Computed values

amorphous InGaZnO<sub>4</sub> with a surface OH concentration of 6.9 per nm², reaction O-H* + O-GaMe2* → (O)2GaMe* + CH4 (later ligand exchange; following O-H* + GaMe3 → O-GaMe2* + CH4; the grafted Ga is bonded to two O of the surface), 1.16 nm² cell; r2SCAN+rVV10 (remark: one patch of a glass that a learned potential made; other bonds change too; the ligand first passes to the surface, so it's no direct exchange); ΔZPE‡: -0.02 eV
HCl-adsorbed a-HfO<sub>2</sub> (7.5 HCl/nm², initially bare surface), 1.20 nm² cell; r2SCAN+rVV10 (remark: a rebuilt layer, which a real surface needn't reach; one patch of a glass that a learned potential made); n<sub>bb</sub>,broken per simulation cell: 6
H<sub>3</sub>O⁺-assisted Si–O cleavage by aqueous H<sub>3</sub>PO<sub>4</sub> in Si(OH)<sub>3</sub>-OGe(OH)<sub>3</sub> (a cluster model of oxidized SiGe), 3 further explicit waters, etchant at 1 mol/L, its parts already together, associative path; ωB97M-V/SMD//B3LYP-D4 (remark: this method missed its lab check; in ωB97M-V/SMD it lies below a neighboring minimum, so is no barrier from that side); relative Gibbs energy of TS1 (Si-O formation, 25 °C, separated reactants taken as zero): 45.6 kJ mol⁻¹; Gibbs free energy change from the isolated reactants to transition state 3 (silicon–oxygen bond scission) at 25 °C: 58.0 kJ mol⁻¹
pristine Rh(111), band of the C-O stretch of CO bonded to three Rh (one mode per cell) at the reacting site after the step Ni(CO)4 → Ni(CO)3* + CO*, 1.0 nm² cell; r2SCAN+rVV10 (remark: not checked against measurements; the product may have lower forms); IR intensity per cell with the field normal to the surface: 41 km/mol
tetragonal P42/nmc Hf<sub>0.5</sub>Zr<sub>0.5</sub>O<sub>2</sub> with Sn substituting 6.25% of the cations, clamped to the polar phase's (111) plane at +2% biaxial strain, in its own lowest orientation, one quasi-random Hf15Zr15Sn2O64 cell; r2SCAN+rVV10 (remark: not checked against measurements; the tetragonal cell is distorted, and is tetragonal only on average); smallest pseudocubic lattice constant: 5.088 angstrom; intermediate pseudocubic lattice parameter: 5.100 angstrom; pseudocubic long-axis length: 5.242 angstrom
β-Si3N4(0001) with 6.0 NH2 and 6.0 NH per nm², then modified (added HF: 1.3 per nm²), recoil ejection of H from the surface, kick along the outward normal to the H atom and not to its ligands, which has 1 H-F bond to the surface or its ligands and lies 1.54 Å below the highest atom, 1.50 nm² cell at 0 K; r2SCAN+rVV10 on r2SCAN geometries (remark: not checked against measurements); rigid dissociation energy for loss of neutral H (no atoms relaxed): 5.44 eV
RhF<sub>2</sub> on Al/Rh-terminated RhAl(110) with 3.0 preadsorbed Cl atoms/nm², 1.01 nm² cell; optB88-vdW//rev-vdW-DF2 (remark: the same calculation in rev-vdW-DF2 missed its lab check on clean surfaces); formation energy with Rh(s), HF(g) and H<sub>2</sub>(g) as reference states: -0.61 eV; coverage-induced change in adsorption energy from the clean surface (positive if weaker): -0.05 eV
hydroxylated β-Ga<sub>2</sub>O<sub>3</sub>(010) surface with 5.8 terminal and 5.8 bridging OH groups per nm², Ta atom (in C8H24N4Ta; bonded to 4 N, and to O of the surface) of the adsorbed product of the step O-H* + Ta(NMe2)5 → O-Ta(NMe2)4* + HNMe2, coverage 0.73 per nm²; r2SCAN ΔSCF on r2SCAN+rVV10 geometries (remark: not checked against measurements; the product may have lower forms; less sure for a transition metal in a compound); core-level Ta 4f7/2 binding-energy shift relative to Ta bonded to 5 N in gaseous Ta(NMe2)5: -0.16 eV; initial-state part of the Ta 4f7/2 shift (relative to Ta bonded to 5 N in gaseous Ta(NMe2)5): 0.51 eV; final-state (screening) part of the Ta 4f7/2 shift (relative to Ta bonded to 5 N in gaseous Ta(NMe2)5): -0.67 eV
solution-phase oxidation of the Ge-Ge linkage of Ge(GeH<sub>3</sub>)<sub>3</sub>-GeH<sub>3</sub> (a molecular cluster representing germanium) by H<sub>2</sub>O<sub>2</sub> together with HF in water, 3 further explicit waters, etchant at 1 mol/L, its parts already together, one-step oxidation; ωB97M-V/C-PCM//B3LYP-D4 (remark: this method missed its lab check); ΔG of the reactant complex vs. separated reactants (25 °C): 46.8 kJ mol⁻¹; G(product complex) − G(separated reactants) at 25 °C: -307.4 kJ mol⁻¹
SiO<sub>2</sub>(101) (α-cristobalite, 4.9 single silanols/nm²), band of the bend of OH bonded to Si (mixed with the Si-O stretch of OH bonded to Si; motion of the slab's own bonds; 5 modes per cell) at the reacting site after the step Sn-O-H* + HfCl4 → Sn-O-HfCl3* + HCl (earlier: SnCl4 binds at O-H and loses Cl as HCl, then H2O replaces the grafted group's Cl with OH, releasing HCl (three times)), 1.6 nm² cell; r2SCAN+rVV10 (remark: the product may have lower forms); relative contribution of the named vibration to the band: 51 %
P-4m2 Si<sub>3</sub>Ge with 7.5×10²⁰ O atoms/cm³ occupying 6.25% of the Ge positions, ordered alloy, periodic array of neutral dopants, at the undoped r2SCAN lattice, site symmetry mm2, no spin-orbit coupling; LAK on r2SCAN geometries (remark: not checked against measurements); theoretical centre of gravity of the impurity band in the band gap above the top of the valence band: 0.83 eV; theoretical onset of the in-gap impurity band (VBM set to zero): 0.66 eV; theoretical in-gap impurity band top (VBM = 0): 1.12 eV; filling factor of the impurity band within the energy gap: 0.0 %; O character of the in-gap impurity band: 2 %; proportion of the impurity-induced gap states on the oxygen atom's nearest neighbours: 46 %
AlIr (space group Pm-3m), Os substitutional on Al; r2SCAN meta-GGA (remark: not checked against measurements; the ideal crystal is unstable in this method); solution energy of Os relative to bulk Os and bulk Al: 5.05 eV
a Ga vacancy near the interface of Al2O3 on As-terminated In0.5Ga0.5As(001), 8.4 Å into the In0.5Ga0.5As from interface 2, the lower As-terminated (001) face of In0.5Ga0.5As against Al2O3, at a site bonded to 4 As; TASK (remark: one site in one model; a metastable level in HSE06; the same calculation in HSE06 missed its lab check); thermodynamic charge-state transition energy (-1/-2) from the valence band top of In<sub>0.5</sub>Ga<sub>0.5</sub>As: 0.08 eV; thermodynamic charge-state transition energy (-2/-3) from the valence band top of In<sub>0.5</sub>Ga<sub>0.5</sub>As: 0.50 eV
clean rutile SnO<sub>2</sub> (110) surface, ordered monolayer of the carboxylic acid C12H24O3 (R-COOH → RCOO* + H*, R = 11-hydroxyundecyl, H* on a surface anion), 2.33 molecules per nm², 1 per cell; rev-vdW-DF2 (remark: this kind of calculation missed its lab check; sensitive to the slab's thickness; such changes were mostly too negative); coating-induced vacuum level shift without band bending: -1.79 eV
A-lanthanum oxide, Sb substitutional on La, net spin 0 μB at charge +2 and 1 μB at charge +1, in a metastable form at charge +1; HSE06 hybrid DFT (remark: one charge is never the lowest (negative U); one vibration describes it poorly; the host also self-traps holes; such values missed their lab check); full width at half maximum of the emission band at 0 K for hole capture at charge +1: 0.41 eV
HfZrO4 (space group Pc), W on Hf's site next to interstitial H, polar orthorhombic phase, Hf and Zr in alternate (001) planes, charge -2, C1 symmetry; HSE06 at r2SCAN's lattice; H-W bond distance at the defect site: 1.715 angstrom